compound & case & method & remark & isotropic ²⁷Al hyperfine coupling a [MHz] & axial ²⁷Al hyperfine coupling b (A∥ = a + 2b) [MHz] \\
\hline
wurtzite AlN & Sc-vacancy pair (Sc$_{Al}$–V$_{Al}$), charge -2, spin 1/2, about C1 symmetry, nucleus: Al with 4 N at 1.87 to 1.90 Å, 1.87 Å from the atom with the most spin, the lower in isotropic coupling's size of 2 such & HSE06 & the isotropic part lacks core polarization & -29.3 & 1.10 \\